According to RPBE on rescaled rev-vdW-DF2 geometries, B diffusing outward at the Rh(110) surface (1.6 B atoms/nm², from the most stable subsurface site within 2.15 Å of the surface to the most stable surface site) (remark: not checked against measurements; a host atom moved far off its site) has an overall barrier (without zero-point energy) of 0.22 eV.
At the rev-vdW-DF2 level, inward diffusion of H at the Al/Ru-terminated RuAl(110) surface (1.3 H atoms/nm², from its most stable site up to 2.15 Å deep to that 2.15 to 4.3 Å deep) (remark: not checked against measurements) shows an overall barrier (without zero-point energy) of 0.26 eV, a zero-point correction to the barrier of -0.02 eV and a rate prefactor (300 °C) of 9.8e+12 s⁻¹.
According to RPBE on rescaled rev-vdW-DF2 geometries, inward diffusion of B at the Mo(111) surface (1.9 B atoms/nm², from its most stable site up to 2.15 Å deep to that 2.15 to 4.3 Å deep) (remark: not checked against measurements; a host atom moved far off its site) has an overall barrier (without zero-point energy) of 2.03 eV.
At the RPBE on rescaled rev-vdW-DF2 geometries level, N diffusing outward at the Ru(10-10) surface (most weakly bound atom of a 4.3 atoms/nm² N adlayer (3 per cell), the rest remaining adsorbed, from its most stable site at a depth of 2.15–4.3 Å to its most stable subsurface site within 2.15 Å of the surface) (remark: not checked against measurements) shows an overall barrier (without zero-point energy) of 1.21 eV.
At the r2SCAN+rVV10 level, the etch step *Al + *OH + HF(g) → *Al-F + H2O(g) (HF turning OH into H2O) on a-Al2O3 surface, OH coverage 7.2 nm⁻² (1.11 nm² surface cell) (remark: not checked against measurements; a barrierless path may exist; a better way to the gas may need less; one patch of a glass that a learned potential made; other bonds change too; the surface is metastable, as it has a lower form) shows an overall barrier (largest rise from any state to a later one, desorption included) of 0.96 eV.
At the r2SCAN+rVV10 level, the reaction O-In(acac)2* + H2O → O-In(OH)(acac)* + Hacac (co-reactant's ligand exchange; following O-H* + In(acac)3 → O-In(acac)2* + Hacac; the grafted In is bonded to two O of the surface) on amorphous InGaZnO4 with 6.9 OH per nm² (1.16 nm² cell) (remark: this method missed its lab check on barriers; a higher saddle may lie on the way; one patch of a glass that a learned potential made; the path ends above the lowest product, and the step's own rise may be far lower) shows an overall barrier (largest rise from any state to a later one, desorption included) of 2.25 eV.
According to RPBE//r2SCAN+rVV10, the reaction O-H* + TiCp(NMe2)3 → O-Ti(C5H5)(NMe2)2* + HNMe2 (first ligand exchange) on α-cristobalite SiO2(101) with 4.9 single silanols per nm² (1.63 nm² cell) (remark: r2SCAN+rVV10 missed its lab check on barriers; a barrierless path may exist; a higher saddle may lie on the way; includes a rearrangement after desorption; the saddle covers only a later part of the step) has an overall barrier (largest rise from any state to a later one, desorption included) of 0.66 eV.
At the HSE06-D3(BJ)//r2SCAN+rVV10 level, the ligand transfer F* + Ga(CH3)3 → CH3* + GaF(CH3)2, which hands CH3 to a top In atom (originally bonded to 6 F) on InF3(01-12) surface (1.17 nm² surface cell) (remark: r2SCAN+rVV10 missed its lab check on barriers; a higher saddle may lie on the way; a ligand has nearly transferred in the adsorbed state; a more strongly bound state lies off this path; the barrier may be largely the molecule's release from another site; the saddle may be that of another motion) shows an overall barrier (largest rise from any state to a later one, desorption included) of 1.51 eV.